Crystal, Space group, Case, Theory, Calculated band gap [eV]
monoclinic Mg3Au2Zn4, C2/m, "(010) slab, 4.3 Å film", DFT-HSE06, 0.00